A self-supporting film (orientation (10-10), thickness 0.51 nm) of Ti in P6_3/mmc (4-atomic-layer slab, Ti-terminated on both sides with an unrelaxed first interlayer spacing of 0.85 Å) was studied in r2SCAN (remark: a lower magnetic state may have been missed; magnetic here, unlike the bulk, perhaps spuriously; functionals differ widely on its moments), where its largest local magnetic moment on any atom equals 0.96 Bohr magnetons, its minimum atomic magnetic moment m_min (negative when opposite to the largest moment) equals 0.03 Bohr magnetons and its sum of local magnetic moments per 4-atom cell equals 1.98 Bohr magnetons.
Brittle cleavage on a (10-10) plane containing an interstitial hydrogen layer in Si3N4 in P6_3/m (β-Si3N4 structure, H areal density 9.06 nm⁻² (2 per primitive 2D cell), charge-neutral cell, cleaved at an interlayer spacing of 1.24 Å, both surfaces Si-terminated) was studied in r2SCAN (remark: the guest affects this cut only indirectly), where its maximum local magnetic moment at a rigid opening of 1.4 Å equals 0.22 Bohr magnetons, its maximum local magnetic moment at a rigid opening of 2.2 Å equals 0.42 Bohr magnetons and its maximum local magnetic moment at large rigid separation equals 0.46 Bohr magnetons.
Within PBEsol, cleavage through a sheet of Al on Fe sites in the (100) plane of Fe in Im-3m (3.22 Al per nm² or 1 per 4 primitive cells of the plane, neutral cell, cut between atomic planes 1.39 Å apart) is found to have a maximum local magnetic moment at a rigid opening of 0.25 Å of 2.34 Bohr magnetons, a maximum local magnetic moment at a rigid opening of 0.45 Å of 2.48 Bohr magnetons, a maximum local magnetic moment at a rigid opening of 0.65 Å of 2.57 Bohr magnetons, a maximum local magnetic moment at a rigid opening of 0.9 Å of 2.63 Bohr magnetons, a maximum local magnetic moment at a rigid opening of 1.4 Å of 2.80 Bohr magnetons and a maximum local magnetic moment at a rigid opening of 2.2 Å of 2.91 Bohr magnetons.
A free-standing 0.23 nm thick (112) film of Al3Hf in I4/mmm (D022 structure, 1 atomic layer) was studied in PBEsol on rescaled r²SCAN geometries (remark: the relaxation wasn't fully converged; functionals differ widely on its moments), where its largest local magnetic moment on any atom equals 0.00 Bohr magnetons.
Decohesion at a (100) layer of gold atoms substituting for molybdenum in Mo in Im-3m (Au coverage 2.52 atoms nm⁻² or 1 per 4 primitive 1×1 cells, no net cell charge, cleavage through a 1.58 Å interlayer gap) was studied in r2SCAN (remark: r2SCAN probably overstates the clean faces' magnetism), where its maximum local magnetic moment at a rigid opening of 2.2 Å equals 0.90 Bohr magnetons and its maximum local magnetic moment at large rigid separation equals 1.05 Bohr magnetons.
Within PBEsol on rescaled r²SCAN geometries, a self-supporting film (orientation (100), thickness 0.67 nm) of NbP in I4_1md (thickness: 4 atomic layers, adsorbate: O (ordered, top side only), coverage: 2.6 atoms/nm²) (remark: functionals differ widely on its moments) is found to have a largest local magnetic moment on any atom of 0.00 Bohr magnetons.
A self-supporting film (orientation (111), thickness 1.24 nm) of Cu in Fm-3m (thickness: 6 atomic layers, adsorbate: Cl (ordered, top side only), coverage: 9 atoms/nm²) was studied in RPBE on rescaled r²SCAN geometries, where its largest local magnetic moment on any atom equals 0.00 Bohr magnetons.